DFT results

TiN (space group Fm-3m), step along [011] on the (100) surface, single-height step on vicinal (9 -1 1) with 13.4 Å wide terraces, no reconstruction, PBEsol lowest-energy edge at midpoint chemical potentials, minimum coordination number 3 at N, 0.5 extra N atoms per repeat unit with respect to the bulk and terraces | DFT (PBEsol) | lowering of the step energy by relaxation (per period) 695 meV | number of missing neighbours per period (within 2.53 Å, beyond the terraces') 2 | step period 2.98 Å | step height 2.11 Å
gaseous SnBr4, name: tin tetrabromide | ωB97M-V//ωB97X-D3(BJ) | change in the cation's energy on relaxing from the neutral's geometry -0.82 eV | change in the anion's energy on relaxing from the neutral's geometry -0.97 eV
the gas-phase dissociative ionization e⁻ + CoOI → CoO⁺ + I + 2 e⁻ | B2GP-PLYP-D3(BJ)//ωB97X-D3(BJ) (remark: not checked against measurements) | thermochemical threshold energy at 0 K 11.60 eV
amorphous multicomponent oxide with In, Ga and Zn cations in a mole ratio of 2:1:2, O atom (bonded to 2 In, 1 Ga and 1 Zn; 3.44 Å from the defect) at an O vacancy holding two H (charge 0; as two H on metals; the missing O was bonded to 2 In and 2 Zn; nearest metals In at 2.2 Å, In at 2.2 Å, Zn at 2.6 Å, Zn at 3.1 Å and In at 3.7 Å) | LAK on r2SCAN geometries (remark: such values missed their lab check; a learned potential made the glass) | quadrupole coupling C_Q of ¹⁷O 0.94 MHz
non-crystalline In-Zn oxide of metal composition In:Zn = 2:1, In atom (bonded to 6 O; 2.82 Å from the defect) at interstitial H (charge -1; as a hydroxyl; nearest metals Zn at 2.6 Å, In at 2.7 Å, In at 2.8 Å, Zn at 2.9 Å and In at 3.1 Å) | DFT (r2SCAN) (remark: not checked against measurements; a learned potential made the glass; it may ionize in a larger cell; metals trap two of the electrons, and in HSE06 such forms are almost never as stable as charge +1; without the cell's charged background, about 0.2 eV higher per unit of positive charge; with the core hole its sign may differ) | initial-state In 1s binding-energy shift (relative to its element's mean in the defect-free film) -0.03 eV | initial-state In 1s binding-energy shift (relative to the same atom without the defect) 0.01 eV
layer-ordered wurtzite GaN with Sc on 33.3% of cation sites, filling one basal plane after the next adjacent one, free of stress, Ga32Sc16N48 per cell, coherent 180° polarization switching through the hexagonal layered form | DFT (PBEsol) | spontaneous polarization (half the charge switched along c) 120.5 μC/cm²
an extra Sb atom in amorphous TaN, relaxed from the largest voids, mean over sites | PBEsol on r2SCAN geometries (remark: the same calculation in r2SCAN missed its lab check; a learned potential made the glass; single hops understate the barrier to diffusion) | barrier of the easiest single hop 3.43 eV | solution energy at the easiest hop's saddle (against bulk Sb) 4.91 eV
a shorted capacitor of wurtzite Al0.67Sc0.33N (0001) between Mo(110) electrodes, 8 cation planes thick, ordered alloy with zigzag chains of the rarer cation, bcc Mo strained to fit the film, abrupt single-domain model, with 2/3 N added for each outermost cation at its top interface, polarized away from the top interface | r2SCAN+rVV10 (remark: not checked against measurements; an electrode reconstructed) | shift of the top interface's electron barrier from the stoichiometric interface's 0.72 eV
aqueous cleavage of the Si-O bond of Si(OSi(OH)3)2F-OSi(OH)3 (a cluster model of SiO2) by acid hydrolysis with H3O⁺, 3 extra explicit H2O, [etchant] = 1 M, associative pathway | r2SCAN-D4/SMD//B3LYP-D4 (remark: this method missed its lab check; probably too high, as the hydronium must stay beside the bond) | Gibbs energy barrier at 25 °C (largest rise from the reactants or any minimum reached first) 85.7 kJ/mol | log10 of the Eyring rate per bond in s⁻¹ (25 °C, 1 mol/L of etchant) -2.2
initially bare anatase TiO2(101) surface at an adsorbed HF coverage of 3.4 nm⁻², cell area 1.16 nm² | HSE06//r2SCAN+rVV10 (remark: a rebuilt layer, which a real surface needn't reach) | shift of the vacuum level from the unmodified surface (against the potential deep in the slab) 0.21 eV
a-InGaZnO4 (low density, 5.53 g/cc), O atom (bonded to 4 In; 2.54 Å from the defect) at interstitial H (charge -1; as a hydroxyl; nearest metals In at 2.5 Å, Ga at 2.6 Å, In at 2.8 Å, In at 2.8 Å and Zn at 2.9 Å) | LAK on r2SCAN geometries (remark: such values missed their lab check; a learned potential made the glass; it may ionize in a larger cell; metals trap two of the electrons, and in HSE06 such forms are almost never as stable as charge +1) | quadrupole coupling C_Q of ¹⁷O -1.47 MHz
Cu2O(100) with 5.6 bridging OH per nm² (a model of copper's native oxide) versus amorphous SiO2 with 4.1 OH per nm², initial uptake of tricarbonyl(trimethylenemethane)ruthenium after the inhibitor ethanol (100 Pa; a layer with a one-molecule gap in each cell wherever it stays), precursor at 10 Pa | transition-state theory on rev-vdW-DF2//r2SCAN+rVV10 (no better than guessing on published processes) (remark: this method missed its lab check on sticking probabilities; first steps on ideal surfaces, not a film's selectivity; one patch of a glass that a learned potential made; the limits are for a further step that takes 1 s or no time; the reference surface relaxed to a lower form; the slab has a lower form; this approach missed its lab check on selectivity; uptake on oxidised Cu may be too low) | lower limit of log10 of the uptake rate on oxidised Cu over that on SiO2 (150 °C) -22.3 | lower limit of log10 of the uptake rate on oxidised Cu over that on SiO2 (250 °C) -18.2 | lower limit of log10 of the uptake rate on oxidised Cu over that on SiO2 (350 °C) -15.2 | upper limit of log10 of the uptake rate on oxidised Cu over that on SiO2 (150 °C) -16.1 | upper limit of log10 of the uptake rate on oxidised Cu over that on SiO2 (250 °C) -10.7 | upper limit of log10 of the uptake rate on oxidised Cu over that on SiO2 (350 °C) -6.8
bixbyite In2O3 (space group Ia-3), substitutional Ir impurity at the In site, at the 8a Wyckoff position with 6 O nearest neighbours, average distance 2.18 Å | G0W0@r2SCAN + r2SCAN relaxation energies (remark: a lower state may be missing; spin-orbit coupling matters here, and is left out; less sure for a partly filled d or f shell; the host's gap may be too narrow; a doubtful quasiparticle; not converged with the cell's size; not checked against measurements) | transition level above valence band (+1/0) 2.36 eV
MoP (space group P-6m2), free-standing 3.02 nm thick (0001) film, 19 atomic layers, both faces P-terminated, 300 K, current along [11-20] | DFT (r2SCAN) (remark: not checked against measurements) | ballistic conductance per width 20.3 G₀/nm | ballistic conductance per cross-sectional area 0.521 ×10¹⁵ S/m² | ratio to the bulk's ballistic conductance per area 0.869 | ratio to the bulk's conductivity (at the same constant relaxation time) 0.666
the reaction Ru(acac)2(CO)* → Ru(acac)2* + CO* on Ru(10-15), acac: acetylacetonate | harmonic transition-state theory on optB88-vdW//rev-vdW-DF2 (remark: the same calculation in rev-vdW-DF2 missed its lab check on barriers) | log10 of the forward rate constant in s⁻¹ (200 °C) 12.6 | log10 of the forward rate constant in s⁻¹ (300 °C) 12.6 | log10 of the forward rate constant in s⁻¹ (400 °C) 12.6 | log10 of the backward rate constant in s⁻¹ (300 °C, per site at unit coverages) 11.3
BH2N(CH3)2* fragmentation step giving N(CH3)2* + BH2* on an Mo(111) slab | RPBE//rev-vdW-DF2 | activation barrier from the adsorbed reactant 0.43 eV | energy of the transition state relative to the gas-phase reactant -0.34 eV